First-principles data

compound	case	method	remark	Ge 3d5/2 binding energy (referenced to the vacuum level of the adsorbate-free surface, calibrated to one measured line) [eV]	XPS chemical shift of Ge 3d5/2 from the substrate component [eV]	initial-state component of the Ge 3d5/2 binding energy shift with respect to the substrate line [eV]	relaxation contribution to the Ge 3d5/2 chemical shift with respect to the substrate peak [eV]
bare Ge(100) in the p(2×2) buckled-dimer reconstruction	surface Ge atom (bonded to 3 Ge, and to Hf of the adsorbate; 0.4 Å below the adsorbate-free surface's top heavy atom) beside the adsorbed product of the step Hf(NMe2)3* → Hf(NMe2)2* + NMe2* (earlier: Hf(NMe2)4 dissociates at its bond to NMe2), adsorbed at a surface density of 0.78 × 10¹⁴ per cm²	r2SCAN ΔSCF on r2SCAN+rVV10 geometries	its lab check passed, but had no case like this; a 3p hole stands in for the 3d one; the product may have lower forms	33.53	-0.27	-0.26	-0.01